First-principles data

LiNbO3-type ZnGeO3, Cl-for-O substitution (Cl_O) by r2SCAN with HSE06 band edges → transition level above valence band (+1/0) 3.67 eV, transition level below conduction band (+1/0) 0.01 eV
tetragonal LaRuBN (space group P4/nmm), (110) surface, top layer a half layer of LaBN, then Ru by r²SCAN → work function 2.88 eV
monoclinic La6As5Te (space group C2/m), (010) surface, top layer 2 As, then 2 La and, on the other side, top layer La2AsTe, then 2 As by r2SCAN+rVV10 → mean surface energy 1.22 J/m², mean tensile surface stress averaged over directions 0.9 N/m
β-Si3N4, pair made of a C-for-N substitution and an Al-for-Si substitution (C_N–Al_Si) by PBE0 → binding energy (positive if they attract) (Al_Si(0) + C_N(+1) → Al_Si–C_N(+1)) 0.01 eV, binding energy (positive if they attract) (Al_Si(-1) + C_N(+1) → Al_Si–C_N(0)) 0.38 eV, binding energy (positive if they attract) (Al_Si(-1) + C_N(0) → Al_Si–C_N(-1)) -0.44 eV, binding energy (positive if they attract) (Al_Si(-1) + C_N(-1) → Al_Si–C_N(-2)) -1.37 eV